With PBEsol, we obtain for polar orthorhombic (Pca2_1) ZrO2, La on 6.25% of cation sites, Ti on 3.12% of cation sites, compensating O vacancies on 1.56% of O sites (zero external stress, single Zr29La2TiO63 SQS cell, concerted ferroelectric switching by O migration across the cation layers via Pbcm) (remark: the same calculation in r2SCAN+rVV10 missed its lab check; real films switch at far lower fields) a homogeneous-switching coercive field from the path's steepest slope, forward of 13.7 MV/cm and an intrinsic coercive field from max. dE/dP along the path, backward switching of 13.5 MV/cm.
Calculations on Al0.67Sc0.33N (wurtzite), In content 12.5% of cation sites (σ = 0, Al26Sc16In6N48 SQS (one configuration), homogeneous P reversal, wurtzite → h-BN-like → inverted wurtzite) with r2SCAN+rVV10 (remark: this method missed its lab check; real films switch at far lower fields) yield a homogeneous-switching coercive field from the path's steepest slope, forward of 14.5 MV/cm and an intrinsic coercive field from max. dE/dP along the path, backward switching of 14.2 MV/cm.
Calculations on polar orthorhombic (Pca2_1) Hf0.5Zr0.5O2, La on 6.25% of cation sites, Al on 6.25% of cation sites, compensating O vacancies on 3.12% of O sites (fully relaxed at zero stress, one Hf14Zr14La2Al2O62 special quasirandom structure, uniform switching path that exchanges the polar and spacer layers) with r²SCAN (remark: the same calculation in r2SCAN+rVV10 missed its lab check; the polar phase is strongly distorted; includes an atom's hop to another site; real films switch at far lower fields) yield a homogeneous-switching coercive field from the path's steepest slope, forward of 5.5 MV/cm and an intrinsic coercive field from max. dE/dP along the path, backward switching of 5.5 MV/cm.
With r2SCAN+rVV10, we obtain for wurtzite AlN with Sc on 33.3% of the cation sites ((0001) film at +1% biaxial strain, one quasi-random Al32Sc16N48 cell, uniform polarization reversal through the layered hexagonal structure) (remark: this method missed its lab check; real films switch at far lower fields) a homogeneous-switching coercive field from the path's steepest slope, forward of 18.1 MV/cm and an intrinsic coercive field from max. dE/dP along the path, backward switching of 18.0 MV/cm.
With r2SCAN+rVV10, we obtain for cerium-doped Pca2_1 ZrO2 (6.25% of cation sites) with the dopants filling neighbouring cation planes perpendicular to the polar c axis successively (homogeneous switching, Pca2_1 → Pbcm → Pca2_1 with O crossing the cation planes, stress-free Zr30Ce2O64 cell) (remark: this method missed its lab check; real films switch at far lower fields) a homogeneous-switching coercive field from the path's steepest slope, forward of 13.0 MV/cm and an intrinsic coercive field from max. dE/dP along the path, backward switching of 13.0 MV/cm.
Calculations on GaN (wurtzite), Gd content 16.7% of cation sites (uniform switching path through layered-hexagonal, (0001) film, ε_biax = 0%, one quasirandom Ga40Gd8N48 cell) with LDA (remark: the same calculation in r2SCAN+rVV10 missed its lab check; real films switch at far lower fields) yield a homogeneous-switching coercive field from the path's steepest slope, forward of 38.0 MV/cm and an intrinsic coercive field from max. dE/dP along the path, backward switching of 37.8 MV/cm.
Calculations on HfO2 in space group Pca2₁ (No. 29) ((111) orientation, -1% biaxial strain, uniform P reversal, polar ↔ spacer layer exchange) with r2SCAN+rVV10 (remark: this method missed its lab check; another path to the same state is lower; real films switch at far lower fields) yield a homogeneous-switching coercive field from the path's steepest slope, forward of 16.5 MV/cm and an intrinsic coercive field from max. dE/dP along the path, backward switching of 16.5 MV/cm.
Calculations on polar orthorhombic (Pca21) HfO2 with Al on 6.25% of the cation sites and compensating vacancies on 1.56% of the O sites ((001) film at -1% biaxial strain, one quasi-random Hf30Al2O63 cell, uniform polarization reversal through the tetragonal structure) with r2SCAN+rVV10 (remark: this method missed its lab check; the tetragonal structure is distorted; real films switch at far lower fields) yield a homogeneous-switching coercive field from the path's steepest slope, forward of 17.7 MV/cm and an intrinsic coercive field from max. dE/dP along the path, backward switching of 9.6 MV/cm.
With PBEsol, we obtain for polar orthorhombic (Pca21) HfO2 with Ba on 3.12% of the cation sites and compensating vacancies on 1.56% of the O sites ((001) film at +2% biaxial strain, one quasi-random Hf31BaO63 cell, uniform polarization reversal through the tetragonal structure) (remark: the same calculation in r2SCAN+rVV10 missed its lab check; the tetragonal structure is no minimum here, so the path may pass by others; real films switch at far lower fields) a homogeneous-switching coercive field from the path's steepest slope, forward of 15.1 MV/cm and an intrinsic coercive field from max. dE/dP along the path, backward switching of 25.3 MV/cm.
With PBEsol, we obtain for GaN (wurtzite), Sc content 50% of cation sites (uniform switching path through layered-hexagonal, (0001) film, ε_biax = +3%, one quasirandom Ga24Sc24N48 cell) (remark: the same calculation in r2SCAN+rVV10 missed its lab check; real films switch at far lower fields) a homogeneous-switching coercive field from the path's steepest slope, forward of 6.8 MV/cm and an intrinsic coercive field from max. dE/dP along the path, backward switching of 6.7 MV/cm.
Calculations on wz-GaN:Ca,Ge with 8.33% Ca and 8.33% Ge as percentages of all cation sites (σ = 0, Ga40Ca4Ge4N48 SQS (one configuration), homogeneous P reversal, wurtzite → h-BN-like → inverted wurtzite) with LDA (remark: the same calculation in r2SCAN+rVV10 missed its lab check; real films switch at far lower fields) yield a homogeneous-switching coercive field from the path's steepest slope, forward of 40.2 MV/cm and an intrinsic coercive field from max. dE/dP along the path, backward switching of 39.8 MV/cm.
Calculations on layer-ordered wurtzite GaN with Sc on 25% of cation sites, all in every second (0001) cation layer (Ga36Sc12N48 cell relaxed to zero stress, spatially uniform P reversal passing through the layered hexagonal configuration) with r2SCAN+rVV10 (remark: this method missed its lab check; real films switch at far lower fields) yield a homogeneous-switching coercive field from the path's steepest slope, forward of 30.1 MV/cm and an intrinsic coercive field from max. dE/dP along the path, backward switching of 30.1 MV/cm.
With r2SCAN+rVV10, we obtain for wz-AlN:Mg,Ta with 16.7% Mg and 8.33% Ta as percentages of all cation sites (uniform switching path through layered-hexagonal, (0001) film, ε_biax = 0%, one quasirandom Al36Mg8Ta4N48 cell) (remark: this method missed its lab check; real films switch at far lower fields) a homogeneous-switching coercive field from the path's steepest slope, forward of 30.2 MV/cm and an intrinsic coercive field from max. dE/dP along the path, backward switching of 28.5 MV/cm.
With r2SCAN+rVV10, we obtain for HfO2:Nd (Pca2₁, 6.25% cation-site substitution, 1.56% of O sites vacant for charge balance) (σ = 0, Hf30Nd2O63 SQS (one configuration), homogeneous P reversal through P4_2/nmc) (remark: this method missed its lab check; the tetragonal structure is distorted; real films switch at far lower fields) a homogeneous-switching coercive field from the path's steepest slope, forward of 18.9 MV/cm and an intrinsic coercive field from max. dE/dP along the path, backward switching of 13.9 MV/cm.
With r²SCAN, we obtain for polar orthorhombic Hf0.5Zr0.5O2 (space group 29) with a cation-site Ge fraction of 6.25% ((001) film, 0% biaxial strain, Hf15Zr15Ge2O64 SQS cell, homogeneous polarization switching via Pbcm with O crossing the cation planes) (remark: the same calculation in r2SCAN+rVV10 missed its lab check; real films switch at far lower fields) a homogeneous-switching coercive field from the path's steepest slope, forward of 19.8 MV/cm and an intrinsic coercive field from max. dE/dP along the path, backward switching of 19.9 MV/cm.
Calculations on Hf0.5Zr0.5O2:Ca (Pca2₁, 3.12% cation-site substitution, 1.56% of O sites vacant for charge balance) ((001) film, +2% biaxial strain, Zr16Hf15CaO63 SQS cell, homogeneous polarization switching via Pbcm with O crossing the cation planes) with LDA (remark: the same calculation in r2SCAN+rVV10 missed its lab check; real films switch at far lower fields) yield a homogeneous-switching coercive field from the path's steepest slope, forward of 16.2 MV/cm and an intrinsic coercive field from max. dE/dP along the path, backward switching of 16.3 MV/cm.